Computed values

formula, symmetry, theory, shear modulus (VRH average) [GPa], Young's modulus E in the Hill approximation [GPa], ν_VRH, longitudinal sound speed in the polycrystalline material [km/s], transverse elastic wave velocity in the polycrystal [km/s]
GaIn3Sc2N6, "C2/m, no. 12", GGA-PBEsol, 112.6, 282.6, 0.256, 6.997, 4.009